Within DFT-r2SCAN, WTi₅ (space group P6̄2m, #189) is found to have a hyperbolic bandwidth of 0.00 eV and an average interband ε₂ between 800 and 2500 nm of 43.

Within DFT-r2SCAN, PaCuNaS₃ (space group Cmcm, #63) is found to have an average volume per atom of 22 Å³ per atom.

CuZr₂Si₂ (space group C2/m, #12) was studied in DFT-r2SCAN, where its real part of the dielectric function at 633 nm equals 5.4 and its ε2 at 633 nm equals 20.

Within DFT-r2SCAN, Pt₃Sr₇ (space group Pnma, #62) is found to have a Fermi-level density of states g(EF) in the presence of SOC of 0.50 per eV per atom.

SnTl₂CdPo₄ (space group I4̄2m, #121) was studied in r2SCAN+rVV10 shifted to the HSE06 gap, where its refractive index extrapolated to infinite wavelength equals 4.04, its high-frequency dielectric constant equals 16.3, its optical constant n at 589 nm equals 4.04, its static electronic birefringence equals 0.169, its birefringence Δn at 589 nm equals 0.014 and its photon energy hν at the 1 per micron onset of direct absorption equals 0.86 eV.

Within DFT-r2SCAN, BiRuAs (space group P2₁/c, #14) is found to have a per-atom electron population of the occupied As(4s) states of 1.6, a mean energy of the filled arsenic 4s states measured from the Fermi level of -11.04 eV, a per-atom electron population of the occupied As(4p) states of 3.3 and a mean energy of the filled arsenic 4p states measured from the Fermi level of -3.39 eV.

Nb₂HgO₆ (space group C2/m, #12) was studied in r2SCAN + SOC, where its VB spin splitting equals 0.00 meV, its valence-band spin-splitting coefficient α equals 0.00 eV Å, its SOC-induced conduction-band spin splitting equals 0.00 meV and its spin-splitting parameter α of the conduction band equals 0.00 eV Å.

Within DFT-r2SCAN, CaCuIn3 (space group Pnma) is found to have a shortest Cu–In distance of 2.63 Å and a shortest Ca–Cu distance of 3.26 Å.

SnLa₂ (space group I4/mmm, #139) was studied in DFT-r2SCAN, where its Fermi-level density of states g(EF) in the presence of SOC equals 0.45 per eV per atom.

IrRhP (space group F4̄3m, #216) was studied in DFT-r2SCAN, where its σ_abs/V for a small spherical nanoparticle in water at λ = 400–700 nm equals 17 μm²/μm³ and its σ_abs/V for a small spherical nanoparticle in water at λ = 700–1350 nm equals 7.8 μm²/μm³.

Sn₂AuPd (space group P3̄m1, #164) was studied in DFT-r2SCAN, where its plasma frequency equals 6.97 eV, its square root of the mean-square Fermi velocity equals 11.1 ×10⁵ m/s, its ρλ equals 11.5 ×10⁻¹⁶ Ω m², its minimum plasma frequency equals 6.37 eV, its maximum plasma frequency equals 7.26 eV and its product of bulk resistivity and mean free path (ρ0λ) along the optimal axis equals 10.9 ×10⁻¹⁶ Ω m².

WOF₃ (space group P2₁2₁2₁, #19) was studied in DFT-HSE06, where its theoretical band gap equals 1.2 eV.

Within r2SCAN+U, FeSr₂TeO₆ (space group P1̄, #2) is found to have a bulk modulus B of 135 GPa.

PuAcRb₂O₆ (space group Fm3̄m, #225) was studied in DFT-HSE06, where its theoretical band gap equals 3.2 eV.

Rb2NbCl5F (space group I4mm) was studied in r2SCAN+rVV10, where its energy separation to the next valence band of the same spin equals 2.33 eV.

Ni₂GdP₂ (space group I4/mmm, #139) was studied in DFT-r2SCAN, where its magnitude of e²qQ/h at the Ni site equals 5.24 MHz, its highest nuclear quadrupole resonance frequency of nickel equals 2.62 MHz, its phosphorus electric field gradient (Vzz) equals 6.67 ×10²¹ V/m² and its ηQ(P) equals 0.00.

BaPd2GeSe4 (space group I-42m) was studied in r2SCAN+rVV10, where its G equals 21.2 GPa, its Young's modulus equals 57.0 GPa, its Poisson ratio (ν) equals 0.35, its theoretical density equals 6.34 g/cc, its bulk modulus (K) equals 55.8 GPa and its universal anisotropy factor AU equals 1.4.

Within r2SCAN+rVV10, C22H30N2O12 (space group P-1) is found to have a valence-band separation Ev1 − Ev2 of 0.10 eV.

Within DFT-r2SCAN, MnMgLaSi₂ (space group I4̄m2, #119) is found to have a ρλ product along the least favorable axis of 34.1 ×10⁻¹⁶ Ω m² and a current spin polarization of 5 %.

Within DFT-HSE06, ScCuBi₂S₅ (space group Cmc2₁, #36) is found to have a theoretical smallest direct band-gap energy Eg,dir of 1.68 eV, a theoretical Eg (with SOC) of 1.32 eV and a theoretical direct band gap with SOC of 1.32 eV.

Within DFT-r2SCAN, Au₂Mg₅Sr (space group Immm, #71) is found to have an average Bader volume per Sr atom of 21.9 Å3, an average Bader volume per Mg atom of 12.0 Å3 and an average Bader volume per Au atom of 53.8 Å3.

ordered TiTa₀.₈Nb₀.₂ (space group C2/m, #12) was studied in DFT-r2SCAN, where its bulk modulus B equals 141 GPa.

Within DFT-r2SCAN, Al₂PtCo (space group Fm3̄m, #225) is found to have a G of 90.2 GPa, a Young's modulus of 232 GPa, a Poisson ratio (ν) of 0.29, a theoretical density of 9.70 g/cc, a bulk modulus (K) of 183 GPa and a universal anisotropy factor AU of 0.72.

Cd₂YNaO₄ (space group I4/mmm, #139) was studied in r2SCAN shifted to the HSE06 gap, where its refractive index extrapolated to infinite wavelength equals 2.04, its high-frequency dielectric constant equals 4.16, its optical constant n at 589 nm equals 2.11, its static electronic birefringence equals 0.022, its birefringence Δn at 589 nm equals 0.029 and its photon energy hν at the 1 per micron onset of direct absorption equals 2.95 eV.

Within DFT-r2SCAN, Pt₂Sr₂Ge (space group Fdd2, #43) is found to have a ρλ product along the least favorable axis of 81.3 ×10⁻¹⁶ Ω m².

Within DFT-HSE06, GaTlRb₂Br₄ (space group P2/m, #10) is found to have a theoretical smallest direct band-gap energy Eg,dir of 3.89 eV, a theoretical Eg (with SOC) of 3.71 eV and a theoretical direct band gap with SOC of 3.79 eV.

Within r2SCAN+rVV10, Rb2MgP2Se6 (space group P21/c) is found to have a rubidium electric field gradient (Vzz) of -2.29 ×10²¹ V/m², a ηQ(Rb) of 0.92, a magnitude of e²qQ/h at the Rb site of 7.39 MHz, a highest nuclear quadrupole resonance frequency of rubidium of 4.18 MHz, a magnesium electric field gradient (Vzz) of 0.60 ×10²¹ V/m² and a ηQ(Mg) of 0.17.

Within r2SCAN + SOC, Mn₅V₃Ti₄ (space group Amm2, #38) is found to have a magnetic anisotropy constant K of 0.27 MJ/m³, an E_MAE of 0.035 meV per magnetic atom, an anisotropy field of 2.4 T, a hardness parameter κ of 2.08, an upper bound on (BH)_max of 15 kJ/m³ and a spin magnetization μ₀M of 0.28 T.

Sc4MgAl3 (space group P4/mmm) was studied in DFT-r2SCAN, where its shortest Sc–Al distance equals 2.94 Å and its shortest Sc–Mg distance equals 2.98 Å.

SnAuAg₂S₄ (space group I4̄2m, #121) was studied in DFT-r2SCAN, where its reflectivity at 450 nm equals 18 %, its reflectivity at 550 nm equals 23 %, its reflectivity at 633 nm equals 23 % and its reflectivity at 650 nm equals 23 %.

Within DFT-r2SCAN, Fe3NiP8 (space group P2/m) is found to have an average QTAIM charge of Fe of 0.37 e, an average QTAIM charge of Ni of 0.21 e and an average QTAIM charge of P of -0.17 e.

Within DFT-r2SCAN, Zn₆Mg₂Sc (space group P6/mmm, #191) is found to have a plasma frequency of 5.48 eV, a square root of the mean-square Fermi velocity of 6.43 ×10⁵ m/s, a ρλ of 11.4 ×10⁻¹⁶ Ω m², a minimum plasma frequency of 4.95 eV, a maximum plasma frequency of 6.42 eV and a product of bulk resistivity and mean free path (ρ0λ) along the optimal axis of 8.84 ×10⁻¹⁶ Ω m².